TiTaW4 (space group Cmmm) was studied in PET-OMAD-S (machine-learned potential), where its shear modulus (Hill average) equals 82.24 GPa, its Young's modulus (Hill average) equals 220.5 GPa, its Poisson's ratio (Hill average) equals 0.341, its longitudinal speed of sound in a polycrystal equals 4.514 km/s, its transverse speed of sound in a polycrystal equals 2.219 km/s and its elastic Debye temperature equals 294.5 K. Within r2SCAN meta-GGA, a neutral F-site vacancy (V_{F}) (site 1 of 3) in KFeAgF6 (space group C2) (27-atom cell, from the pure elements) is found to have a formation energy of 2.29 eV. a (100)-oriented Zr2Co2Cu surface (space group P4/mbm) (13.2 Å film) was studied in HSE06 hybrid DFT (remark: doubtful: it includes the strain energy of another functional's geometry), where its surface energy equals 2.00 J/m2. a (10-11)-oriented Zr3O2 surface (space group R-3c) (13.8 Å film) was studied in r2SCAN meta-GGA, where its work function equals 2.92 eV. Within WC, Bi3AsS6 (space group Cmc2_1) is found to have a calculated widest gap near the Fermi level of 1.322 eV and a calculated gap between filled and empty levels of 1.322 eV. Cd substituting for Al (next to 3 Ga, 2 Ge and 5 W) in W3GaAl3Ge2 (space group C2) (1 in 9) was studied in rev-vdW-DF2, where its density of states within about 0.4 eV of the Fermi level equals 0.317 states/eV per atom. InAl5PAs5 (space group Cm) was studied in PET-OMat-S (machine-learned potential), where its shear modulus (Hill average) equals 37.82 GPa, its Young's modulus (Hill average) equals 95.17 GPa, its Poisson's ratio (Hill average) equals 0.258, its Vickers hardness (empirical estimate) equals 5.711 GPa, its longitudinal speed of sound in a polycrystal equals 5.537 km/s and its transverse speed of sound in a polycrystal equals 3.161 km/s. A freestanding sheet of TaMo2S3Se3 (space group Cm) (2 layers) was studied in r²SCAN-L, where its density of states within about 0.2 eV of the Fermi level equals 0.360 states/eV per atom.